Computed values

According to r2SCAN+U, Na4Co7(PO4)6 in #8 has a formation energy of -2.2 eV per atom.